{"formula": "gallium aluminum selenide (GaAlSe3)", "sg": "Cmc21", "xc": "DD-RSH-CAM", "computed band gap [eV]": 2.06}
{"formula": "Cd4Ag5", "sg": "I4/mmm", "xc": "SevenNet-0 (machine-learned potential)", "remark": "without LO-TO splitting", "top zone-centre optical mode [cm^-1]": 122}
{"formula": "yttrium gallium nitride (YGaN2)", "sg": "C2/m", "case": "fixed YInN2 cell", "xc": "r²SCAN", "electron band mass [m_0]": 0.16}
{"formula": "rubidium calcium lutetium fluoride (RbCaLuF6)", "sg": "P-6", "xc": "PBEsol", "remark": "without LO-TO splitting", "top zone-centre optical mode [cm^-1]": 421}
{"formula": "Ta5Cr4Mo intermetallic", "sg": "P4/mmm", "case": "fixed Ta5W4Mo cell", "xc": "PBEsol", "computed band gap [eV]": 0.00}
{"formula": "TaSn4S6Se4", "sg": "P3m1", "xc": "rVV10", "C33 [GPa]": 36.65, "C44 [GPa]": 9.97, "Poisson's ratio (Voigt–Reuss–Hill average)": 0.268}
{"formula": "Sb6SeTe8", "sg": "P3m1", "xc": "LDA", "remark": "doubtful: it includes the strain energy of another functional's geometry", "ΔEf [eV atom⁻¹]": -0.12}
{"formula": "silver cadmium mercury bromide (Ag4CdHgBr8)", "sg": "Amm2", "xc": "ωB97X", "computed band gap [eV]": 6.91}
{"formula": "TiO2(B)", "case": "uniaxial strain ε = +1% along [100]", "xc": "rigid-ion Morse (force field)", "remark": "doubtful: it relaxed to a cell whose proportions differ from the given one's by over 8%", "strain energy per atom [meV atom⁻¹]": 0.126, "σ (uniaxial, tension positive) [GPa]": 0.377}
{"formula": "ordered AlAs0.25Sb0.75", "sg": "Pc", "xc": "mBJ", "electron band mass [m_0]": 0.17}
{"formula": "ordered Mg0.25Zn0.75Pd", "sg": "P4/mmm", "xc": "HSE06", "min. optical phonon freq. at Γ (imag. as negative) [cm^-1]": 102.5}
{"formula": "Hg3SSe2", "sg": "P3m1", "case": "uniaxial strain ε = -2% along [0001]", "xc": "r²SCAN", "mean lateral strain ε_lat [%]": 0.645}